- NaMgAu2In2 (No. 164): HSE06 C33 54.55 GPa, C44 16.45 GPa, Voigt-Reuss-Hill Poisson ratio ν_VRH 0.330, polycrystalline longitudinal elastic wave velocity v_l 3.040 km/s, aggregate shear-wave velocity V_S 1.532 km/s, Θ_D (elastic) 185.4 K
- LaRuCoB2 (No. 119): HSE12s C33 206.9 GPa, C44 30.18 GPa, Voigt-Reuss-Hill Poisson ratio ν_VRH 0.272, polycrystalline longitudinal elastic wave velocity v_l 5.516 km/s, aggregate shear-wave velocity V_S 3.085 km/s, Θ_D (elastic) 419.2 K
- Hf4PtCu (No. 123): GGA-PBEsol C33 173.2 GPa, C44 79.75 GPa, Drude ħω_p (rms average over x, y and z) 3.646 eV, basal-plane Drude plasma energy ħω_p 4.041 eV, intraband plasma energy for polarisation parallel to the c axis 2.689 eV, ρ_0λ averaged over transport directions 17.07 10⁻¹⁶ Ω m²
- Y3HfCu2 (No. 123): GGA-PBEsol C33 118.9 GPa, C44 48.66 GPa, Drude ħω_p (rms average over x, y and z) 3.709 eV, basal-plane Drude plasma energy ħω_p 4.093 eV, intraband plasma energy for polarisation parallel to the c axis 2.786 eV, ρ_0λ averaged over transport directions 13.96 10⁻¹⁶ Ω m²
- Sc2IrNi3 (R-3m): GGA-PBEsol C33 307.9 GPa, C44 72.02 GPa, Drude ħω_p (rms average over x, y and z) 3.791 eV, basal-plane Drude plasma energy ħω_p 3.784 eV, intraband plasma energy for polarisation parallel to the c axis 3.803 eV, ρ_0λ averaged over transport directions 9.949 10⁻¹⁶ Ω m²
- Ba2SrCaCu (No. 123): GGA-PBEsol C33 29.04 GPa, C44 9.96 GPa, Drude ħω_p (rms average over x, y and z) 2.356 eV, basal-plane Drude plasma energy ħω_p 2.306 eV, intraband plasma energy for polarisation parallel to the c axis 2.451 eV, ρ_0λ averaged over transport directions 32.44 10⁻¹⁶ Ω m²
- ScMgPd6 (No. 123): GGA-PBEsol C33 202.4 GPa, C44 85.71 GPa, Voigt-Reuss-Hill Poisson ratio ν_VRH 0.336, polycrystalline longitudinal elastic wave velocity v_l 4.937 km/s, aggregate shear-wave velocity V_S 2.454 km/s, Θ_D (elastic) 331.6 K
- Zr4PtAg (P4/mmm): GGA-PBEsol C33 151.3 GPa, C44 74.73 GPa, Drude ħω_p (rms average over x, y and z) 3.911 eV, basal-plane Drude plasma energy ħω_p 4.203 eV, intraband plasma energy for polarisation parallel to the c axis 3.250 eV, ρ_0λ averaged over transport directions 16.69 10⁻¹⁶ Ω m²